According to optB86b-vdW, β-SO3 has a D_calc of 2.50 g/cm^3 and a decomposition energy ΔEd (compound minus competing phases) of -148 meV atom⁻¹. Experimentally, SO3 (P21/c) has a density of 2.42 g/cm³ (asbestos-like form).

At the r2SCAN meta-GGA level, Gd2ZrO5 (space group Cmcm) shows a D_calc of 6.23 g/cm^3, a decomposition energy ΔEd (compound minus competing phases) of 54 meV atom⁻¹ and an E_coh of 7.20 eV/atom.

According to r2SCAN meta-GGA, VCoSi (space group F-43m) has a D_calc of 5.88 g/cm^3, a decomposition energy ΔEd (compound minus competing phases) of 10 meV atom⁻¹ and an E_coh of 5.22 eV/atom.

At the r²SCAN+rVV10 level, Be5P4F10 (space group P-4m2) shows a D_calc of 2.17 g/cm^3, a decomposition energy ΔEd (compound minus competing phases) of 61 meV atom⁻¹ and an E_coh of 4.96 eV/atom.